At the DFT (r2SCAN) level, Li2Mg2PdAuGa2 (P-4m2) shows an interband ε2 (0.5 eV) of 57, an interband ε2 (0.75 eV) of 20, an interband ε2 (1 eV) of 9.7, an interband ε2 (1.25 eV) of 5.7, an interband ε2 (1.5 eV) of 3.4 and an interband ε2 (2 eV) of 1.7.
At the DFT (r2SCAN) level, CaAu3Sn (P4/nmm) shows an interband ε2 (3 eV) of 7.1 and an interband ε2 (5 eV) of 5.4.
According to DFT (r2SCAN), Mn3C2 (R-3c) has an interband ε2 (3 eV) of 14 and an interband ε2 (5 eV) of 12.
According to DFT (r2SCAN), Zr6Ni16Ga7 (Fm-3m) has an interband ε2 (3 eV) of 13 and an interband ε2 (5 eV) of 7.0.
According to DFT (r2SCAN), La2RhIr3Sn4 (P-4m2) has an interband ε2 (0.5 eV) of 40, an interband ε2 (0.75 eV) of 47, an interband ε2 (1 eV) of 47, an interband ε2 (1.25 eV) of 29, an interband ε2 (1.5 eV) of 19 and an interband ε2 (2 eV) of 15.
At the DFT (r2SCAN) level, Mg2Rh3As (R-3m) shows an interband ε2 (3 eV) of 9.6 and an interband ε2 (5 eV) of 4.8.
At the DFT (r2SCAN) level, CaScB12 (P4/mmm) shows an interband ε2 (0.5 eV) of 8.9, an interband ε2 (0.75 eV) of 1.3, an interband ε2 (1 eV) of 1.7, an interband ε2 (1.25 eV) of 6.1, an interband ε2 (1.5 eV) of 3.8 and an interband ε2 (2 eV) of 5.6.
At the DFT (r2SCAN) level, Mg3Cu4Ge4 (Immm) shows an interband ε2 (0.5 eV) of 40, an interband ε2 (0.75 eV) of 37, an interband ε2 (1 eV) of 34, an interband ε2 (1.25 eV) of 27, an interband ε2 (1.5 eV) of 21 and an interband ε2 (2 eV) of 19.
According to DFT (r2SCAN), SrZn2In (Pmma) has an interband ε2 (3 eV) of 10 and an interband ε2 (5 eV) of 4.3.
At the DFT (r2SCAN) level, Ir4Sn3Si (Pm) shows an interband ε2 (3 eV) of 11 and an interband ε2 (5 eV) of 11.
At the DFT (r2SCAN) level, ZrNb2Al4 (I4/mmm) shows an interband ε2 (3 eV) of 14 and an interband ε2 (5 eV) of 11.
At the DFT (r2SCAN) level, La2NiPt3Ga4 (P-4m2) shows an interband ε2 (0.5 eV) of 80, an interband ε2 (0.75 eV) of 53, an interband ε2 (1 eV) of 40, an interband ε2 (1.25 eV) of 20, an interband ε2 (1.5 eV) of 17 and an interband ε2 (2 eV) of 15.
According to DFT (r2SCAN), Nb6Al7 (R-3m) has an interband ε2 (3 eV) of 18 and an interband ε2 (5 eV) of 11.
According to DFT (r2SCAN), YMg2Au3 (P-3m1) has an interband ε2 (0.5 eV) of 137, an interband ε2 (0.75 eV) of 57, an interband ε2 (1 eV) of 39, an interband ε2 (1.25 eV) of 27, an interband ε2 (1.5 eV) of 17 and an interband ε2 (2 eV) of 8.4.
At the DFT (r2SCAN) level, Y2IrPd3Ga4 (P-4m2) shows an interband ε2 (3 eV) of 6.6 and an interband ε2 (5 eV) of 6.2.
At the DFT (r2SCAN) level, Ca2NiIn2 (C2/m) shows an interband ε2 (3 eV) of 6.5 and an interband ε2 (5 eV) of 4.3.
At the DFT (r2SCAN) level, D023 hafnium trialuminide (I4/mmm) shows an interband ε2 (3 eV) of 18 and an interband ε2 (5 eV) of 12.
According to DFT (r2SCAN), TiTa6Nb5 (Immm) has an interband ε2 (3 eV) of 17 and an interband ε2 (5 eV) of 20.
At the DFT (r2SCAN) level, Pt4AuZn5 (P4/mmm) shows an interband ε2 (0.5 eV) of 59, an interband ε2 (0.75 eV) of 25, an interband ε2 (1 eV) of 17, an interband ε2 (1.25 eV) of 19, an interband ε2 (1.5 eV) of 14 and an interband ε2 (2 eV) of 11.
According to DFT (r2SCAN), La2ScPd4Ga3 (P-4m2) has an interband ε2 (0.5 eV) of 92, an interband ε2 (0.75 eV) of 48, an interband ε2 (1 eV) of 36, an interband ε2 (1.25 eV) of 29, an interband ε2 (1.5 eV) of 20 and an interband ε2 (2 eV) of 14.
At the DFT (r2SCAN) level, ThPt2B2C (I4/mmm) shows an interband ε2 (3 eV) of 11 and an interband ε2 (5 eV) of 8.3.
According to DFT (r2SCAN), Ca3Cu11 (Immm) has an interband ε2 (3 eV) of 7.0 and an interband ε2 (5 eV) of 4.0.
According to DFT (r2SCAN), CaAg2In (P6_3/mmc) has an interband ε2 (3 eV) of 7.6 and an interband ε2 (5 eV) of 4.7.
According to DFT (r2SCAN), ZnPt2AuO6 (Cmmm) has an interband ε2 (3 eV) of 6.1 and an interband ε2 (5 eV) of 9.4.